| formula | case | theory | remark | enthalpy change of the reaction at 298 K [eV] |
|---|---|---|---|---|
| reaction Ru(acac)3(g) + 11/6 Al(CH3)3(g) → Ru(s) + 11/6 Al(acac)(CH3)2(g) + 2/3 CH3CHO(g) + 11/4 C2H4(g) + 5/6 CO2(g) | acac: acetylacetonate | ωB97M(2) with measured sublimation enthalpies | the same calculation in ωB97M-V missed its lab check | -2.66 |